When a surface Al atom (bonded to 6 Ru and Al, and to 2 F of the adsorbate; 0.2 Å above the adsorbate-free surface's top heavy atom) beside reacted WF6 (split into F4W (on Al and Ru) and 2 × F (on Al and Ru)) on clean RuAl(110) (surface concentration Γ = 1.00 nm⁻²) is calculated with r²SCAN ΔSCF on r²SCAN+rVV10 geometries (remark: its lab check passed, but had no case like this; other products may be lower), the core-level Al 2p3/2 binding-energy shift (relative to the substrate's own line) is 1.37 eV, the initial-state part of the Al 2p3/2 shift (relative to the substrate's own line) is 1.20 eV and the final-state (screening) part of the Al 2p3/2 shift (relative to the substrate's own line) is 0.17 eV.